Calculated properties

[PBEsol] Cs2SCl4IBr (space group I4mm): compression modulus = 11 GPa
[Hartree-Fock+SOC] Rb2CuAuC4 (space group Pmmm), pressurized to 0.5 GPa (remark: without LO-TO splitting): highest-frequency Γ mode without LO–TO splitting = 2255 cm⁻¹
[BEEF-vdW] TiOsIn2 (space group F-43m) (remark: without LO-TO splitting): highest-frequency Γ mode without LO–TO splitting = 195 cm⁻¹
[r2SCAN] ZrMn2B4 (space group Imm2): magnetic moment = 0.68 μ_B/atom
[PBEsol] Cu2GaBTeSe3 (space group P1): isotropic aggregate VP = 4.627 km s⁻¹, vt (polycrystal) = 2.490 km s⁻¹, Debye temperature from elastic wave velocities = 304.4 K
[HSE06] vacancy-ordered double perovskite Rb2PtCl6: computed energy band gap = 3.46 eV
[r2SCAN] SnGe5C2 (space group Cmm2), pressurized to 6 GPa (remark: doubtful: the cell's symmetry or starting geometry may have kept it from a lower structure): DOS near EF (about ±0.2 eV) = 0.206 states/eV per atom
[PBEsol] InBPSb (space group R3m): effective mass of electrons = 0.31 m₀